ScGaAl₂N₄ [P3m1] (-1.5% [0001] uniaxial strain) was studied in r2SCAN, where its lattice parameter along the a axis equals 3.230 Å, its unit cell dimension c equals 10.24 Å, its calculated density equals 4.032 g cm⁻³, its mean nearest-neighbour (NN) spacing equals 1.922 Å, its shortest Sc–neighbor distance in the first coordination shell equals 2.006 Å and its first-shell Sc bond distance (max.) equals 2.144 Å.